Simulation summary

## low-density a-InGaZnO4 model with ρ = 5.53 g·cm⁻³, Ga atom (bonded to 4 O at 1.83 to 1.90 Å) (the 3rd highest in coupling of 4 such), defect-free, quenched sample 2
DFT (r2SCAN) results
remark: such values missed their lab check; a learned potential made the glass
⁷¹Ga quadrupole coupling constant (C_Q): 14.3 MHz
η (EFG): 0.51